[HSE06+D3(BJ)] SnGeSSe3 [P21/m], substitutional bromine on the sulfur site, 1 in 4: theoretical largest eigenvalue gap in the neighborhood of the Fermi level = 0.674 eV, theoretical energy of the lowest unoccupied state relative to the highest occupied state = 0.000 eV
[PET-OMat-S (machine-learned potential)] Al2CuIr [Cmme], neutral aluminum on the iridium site, 32-atom cell, from the pure elements: E_form = 3.59 eV
[vdW-DF3-opt2] Pb2SrTe3 [C2/m]: theoretical Eg = 1.20 eV
[hybrid DFT (HSE06)] SnPb4SeTe4(11-20) surface [R-3m], 9.0 Å film: theoretical Eg = 1.27 eV
[DFT (r2SCAN)] Nb2W2S5Se3 [P1], P substituting for Se (site 1 of 3), 1 in 6 (remark: doubtful: it includes the strain energy of another functional's geometry): substitutional energy = 1.37 eV
[MACE-MPA-0 (machine-learned potential)] SnSiGe2Se8 [C2]: ΔHf = -0.32 eV atom⁻¹
[DFT (r2SCAN)] V6CrGe [Pm-3], neutral H interstitial, 32-atom cell: max. displacement of host atoms = 0.091 angstrom
[DFT (PBEsol)] mullite-type Al4Bi2O9, substitutional chromium on the bismuth site, 1 in 4: net spin magnetic moment per cell = 3 μ_B
[vdW-DF-C09] NbTaSrBa3O9 [P3m1] (remark: doubtful): hole conductivity effective mass (directional harmonic mean) = 1.732 mₑ
[PET-MAD-S 1.6 (machine-learned potential)] ZnHgS2(010) surface [Pmn21], 8.0 Å film: surface energy γ = 0.27 J/m²
[TASK] NiPt3W, film with its surfaces parallel to the (010) planes, about 14 Å thick (on the ordered crystal's own axes), with Au for the outermost Pt: work function φ = 4.97 eV
[r2SCAN+D3(BJ)] Ga4TeSeS2 [Pm], two-dimensional (2D) nanosheet, 1 layer: cleavage energy = 0.24 J/m²
[hybrid DFT (HSE06)] Hg2Cd3S2Se3 [R3m]: ΔHf = -0.58 eV atom⁻¹
[r2SCAN+SOC] Ga6Zn3Au5Ag [C2/m], far pair (remark: doubtful: it includes the strain energy of another functional's geometry): pair interaction energy E_int (negative values indicate attraction) = -0.007 eV
[DFT (PBEsol)] ScTe3, neutral vacancy on the scandium sublattice in a sheet, 32-atom cell (remark: doubtful): work function φ = 4.83 eV
[DFT (r2SCAN)] double perovskite TaAlSr2O6 [Fm-3m], substitutional scandium on the tantalum site, 1 in 4: maximum spin magnetic moment on a single atom = 0.181 μ_B